Calculated properties

compound  symmetry  case  functional  remark  E<sub>surf</sub> [J m-2]
MgCd3S4  Pmn21  (210) surface  r2SCAN+rVV10  -  0.58
GdNiAl  P-62m  (11-20) surface  DFT-r2SCAN  -  1.41
Cs<sub>2</sub>SiSe<sub>4</sub>  #12  (110) face  r2SCAN+rVV10  -  0.23
ZnNi<sub>2</sub>Si<sub>2</sub>  #164  (10-10) face, spin-unpolarized  DFT-r2SCAN  -  1.46
Ti<sub>3</sub>Ca<sub>2</sub>O<sub>8</sub>  #12  (110) face  r2SCAN+U  -  1.00
sodalite-type Al<sub>6</sub>Ca<sub>4</sub>O<sub>13</sub>  -  (111) face  DFT-r2SCAN  may be polar  1.55
Tl<sub>2</sub>Te<sub>3</sub>O<sub>7</sub>  #2  (001) face  DFT-r2SCAN  -  0.17
P2Se3  P21/c  (010) surface  r2SCAN+rVV10  -  0.16
ordered Hg<sub>0.5</sub>Zn<sub>0.5</sub>S  #160  (10-14) face  r2SCAN+rVV10  -  0.52
Cu2BeGeTe4  I-4  (102) surface  r2SCAN+rVV10  may be polar  0.59
GaAg<sub>2</sub>BS<sub>4</sub>  #82  (121) face  r2SCAN+rVV10  -  0.69
Ru<sub>3</sub>Si<sub>7</sub>  #229  (211) face  DFT-r2SCAN  -  1.36
Al<sub>2</sub>Hf<sub>3</sub>  #136  (210) face  DFT-r2SCAN  -  2.04
Ni<sub>5</sub>MgB<sub>2</sub>  #71  (121) face, spin-unpolarized  DFT-r2SCAN  -  2.03
(11-20) hexagonal Nd2RuAl3 surface  P63/mmc  -  r2SCAN+rVV10  -  1.54
InRhEr  #189  (11-20) face  DFT-r2SCAN  -  1.36
Sn<sub>2</sub>MgAs<sub>2</sub>  #36  (011) face  r2SCAN+rVV10  may be polar  0.57
Nb<sub>2</sub>LaGe<sub>2</sub>  #139  (103) face  DFT-r2SCAN  -  1.50
Sn<sub>4</sub>Pd<sub>6</sub>Sr  #187  (10-11) face  r2SCAN+rVV10  -  1.21
TiVCu  P4/nmm  (100) surface  DFT-r2SCAN  -  2.20
Bi<sub>5</sub>Ba<sub>3</sub>  #43  (010) face  r2SCAN+rVV10  -  0.52
AuPd<sub>4</sub>B  #15  (111) face  DFT-r2SCAN  -  1.47
Sr2SnBi2  Immm  (112) surface  r2SCAN+rVV10  -  0.59
SnCuTi  #186  (11-20) face  r2SCAN+rVV10  -  1.59
ZrFeSi  Pnma  (101) surface  DFT-r2SCAN  -  2.25
InHg<sub>2</sub>CuS<sub>4</sub>  #31  (100) face  DFT-r2SCAN  -  0.34
HgAl2S4  I-4  (114) surface  DFT-r2SCAN  -  0.64
Cr3BO6  Pnma  (101) surface  DFT-r2SCAN  -  1.80
NaKSe  #62  (100) face  r2SCAN+rVV10  -  0.40
CdSm<sub>2</sub>Sb<sub>4</sub>  #115  (111) face  DFT-r2SCAN  -  0.65
GdLa<sub>3</sub>O  #221  (211) face  r2SCAN+rVV10  -  1.09
fergusonite LaNbO4  C2/c  (010) surface  DFT-r2SCAN  -  0.70